Simulation summary

When Si_Hf in HfZrO4 (Pc, No. 7) (total magnetization (μB): 1 for q = +1, 0 for q = 0) is calculated with DD-r2SCAN (remark: it has rearranged away from the named sites), the mass-weighted displacement ΔQ between charge states +1 and 0 is 3.54 amu^½ Å and the maximum displacement of any atom between the q = +1 and q = 0 geometries is 0.34 Å.
When Al(dmap)(CH3) adsorbed on Al-terminated NiAl(100) (dmap: 1-dimethylamino-2-propoxide) is calculated with rev-vdW-DF2 (remark: some starts fell apart, so it may be short-lived), the minimum Al-Al bond length between adsorbate and surface is 2.54 Å, the nearest surface Al distance from adsorbate O is 1.91 Å, the r(Al–C) within the adsorbate is 1.99 Å, the longest intra-adsorbate C-C bond length is 1.54 Å, the r(Al–O) within the adsorbate is 1.90 Å and the r(C–O) within the adsorbate is 1.45 Å.
When Cl_O in α-Al2O3 (total magnetization (μB): 1 for q = 0, 0 for q = -1) is calculated with r²SCAN (remark: one charge is never the lowest (negative U); this method missed its lab check), the acceptor level (0/-) above Ev is 6.61 eV and the acceptor level (0/-) below Ec is 0.54 eV.
We ran r2SCAN+rVV10 on the band of the antisymmetric C-H stretch of CH3 bonded to N (the lower in wavenumber of 2 such; 2 modes per cell) at the reacting site after the step N-Hf(NH2)(NMe2)2* + NH3 → N-Hf(NH2)2(NMe2)* + HNMe2 (earlier: Hf(NMe2)4 binds at N-H and loses NMe2 as HNMe2, then NH3 replaces the grafted group's NMe2 with NH2, releasing HNMe2) on β-Si3N4(0001) covered with NH2 (6.0 nm⁻²) and NH (6.0 nm⁻²) (1.5 nm² surface cell) (remark: not checked against measurements; the product may have lower forms) and found that its integrated IR absorption intensity per cell, polarised along the surface normal is 100 km/mol.
When 4H-SiC (P63mc) with Cd on 2.78% of the C sites (1.3×10²¹ cm⁻³) (periodic array of neutral dopants, site beside 4 Si (hexagonal), at the undoped r2SCAN lattice, site symmetry 3m, no spin-orbit coupling) is calculated with TASK on r2SCAN geometries (remark: not checked against measurements; another form is close in energy, and other methods may prefer it), the band velocity relative to the undoped band's, corrected for the dopant array's band folding, valence band, at the level one hole per dopant would reach is 0.91, the unfolded VB spectral weight retention at the one-hole-per-dopant level is 77 %, the fraction of valence-band states on Cd at the Fermi energy set by one hole per dopant is 0.3 % and the fraction of undoped valence-band states on the atom that the dopant replaces, at EF for one hole per dopant is 2.1 %.
When an O atom (bonded to 3 In and 1 Ga; to 2 In and 1 Ga without the defect; 2.46 Å from the defect) at an O vacancy holding one H (charge -1; as H on metal; the missing O was bonded to 3 In and 1 Ga; nearest metals Ga at 1.7 Å, In at 2.0 Å, In at 2.4 Å, In at 2.7 Å and In at 2.9 Å) in amorphous ternary oxide containing indium and gallium in a mole ratio of 1 to 1 is calculated with r²SCAN (remark: such values missed their lab check; a learned potential made the glass; the structure isn't a minimum in HSE06; it may ionize in a larger cell; metals trap two of the electrons, and in HSE06 such forms are almost never as stable as charge +1), the ¹⁷O C_Q is 2.80 MHz and the electric field gradient asymmetry parameter is 0.27.
We ran optB88-vdW//rev-vdW-DF2 on the splitting of surface-bound Si3H8 into adsorbed SiH3SiHSiH3 and one hydrogen adatom on the silicon-terminated (10-12) face of TaSi2 precovered with 6.5 iodine atoms per square nanometer (supercell area of 1.53 nm²) (remark: not checked against measurements; the surface itself rearranges; an adsorbed state may be short-lived; it may split as it lands; the layer rearranges into a higher form than its reference, and a lower one may exist; an adsorbate has partly split; the search may have missed a lower arrangement of the layer) and found that its ΔE of reaction with adsorbates at infinite separation is 1.16 eV.
We ran rev-vdW-DF2 on SiH2Cl adsorbed on Ni-terminated δ-Ni2Si(100) (axes b < a < c) precovered with 2.9 PF3 per nm² (1.05 nm² cell) (remark: this method missed its lab check on clean surfaces; the layer rearranges into a higher form than its reference, and a lower one may exist) and found that its ΔEf (vs. SiH4(g), HCl(g), H2(g)) is -2.43 eV and its adsorption energy relative to that on the clean surface (positive = destabilized) is 0.28 eV.
We ran RPBE on r2SCAN geometries on In_Nb in Nb2N (P-31m, No. 162) (chemical potentials bounded by the elemental phases or spontaneous vacancy formation, competing compounds not considered) (remark: not checked against measurements) and found that its heat of solution of bulk indium at the Nb-rich limit is 2.98 eV and its heat of solution of bulk indium at the N-rich limit is 1.76 eV.
When an ordered alloy with Hf on 1 of 8 Ti sites in TiN (Fm-3m) (neutral Ti7HfN8 cell of symmetry Fm-3m, in tension along [100], other stresses relaxed) is calculated with RPBE, the σ_true (tension, ε = 1%) is 4.52 GPa, the σ_true (tension, ε = 2.5%) is 10.4 GPa, the σ_true (tension, ε = 5%) is 18.1 GPa, the σ_true (tension, ε = 7.5%) is 23.5 GPa, the σ_true (tension, ε = 10%) is 26.5 GPa and the σ_true (tension, ε = 12.5%) is 27.4 GPa.
When the V_Si–I complex in RhSi (Pnma, No. 62) (6 Rh and 4 Si around the iodine atom) is calculated with r²SCAN (remark: not checked against measurements; the lowest interstitial has a host atom off its site, which may take a high barrier to reach; the small cell strains the interstitial, raising its energy), the interstitial I–vacancy binding energy without zero-point correction (positive = attractive) is 5.30 eV and the Eb of interstitial I to the vacancy (with ZPE, Eb > 0 for attraction) is 5.30 eV.
When one N2 molecule in amorphous LaAlO3 network (most favorable site in one cell, center to nearest glass atom 2.39 Å before insertion, shortest contact after insertion 2.25 Å for N–Al) is calculated with PBE0-D3(BJ) on r2SCAN+rVV10 geometries (remark: not checked against measurements; a learned potential made the glass; bonds of the glass change), the solution energy E_sol (gas-phase reference, negative = bound) is 0.66 eV.